r2SCAN+rVV10 run on Bi₂₅MnPbS₃Se₁₈Th in No. 1 (remark: the magnetic order is undecided) finished: magnetization M = 0.1 μ_B/atom
DD-RSH-CAM with spin-orbit coupling run on InO₁₄P₂Sb₃ in No. 12 finished: calculated DD-RSH-CAM Eg(min. direct) − Eg(fundamental) = 0.00 eV